First-principles data

Compound & Space group & Functional & Remark & Formation energy from the elements [eV/atom] \\
\hline
ordered Ca$_2$AgIn$_{0.5}$Ga$_{0.5}$ & R$\bar{3}$m, rhombohedral & DFT (LDA) & doubtful: it includes the strain energy of another functional's geometry & -0.42 \\